First-principles data

| Compound | Symmetry | Case | Functional | Remark | E_form at the VBM (q = +2) [eV] | E_form at the VBM (q = +1) [eV] | E_form at the VBM (q = 0) [eV] |
|---|---|---|---|---|---|---|---|
| Sr6TiO8 | Fm-3m | La on Sr's site, in the growth that favours it most | r²SCAN with HSE06 band edges | further charges may be stable; Its formation energy is below zero at every Fermi level, so either the crystal takes up this defect in bulk, or a competing phase that would limit it isn't listed | -3.63 | -3.84 | -0.21 |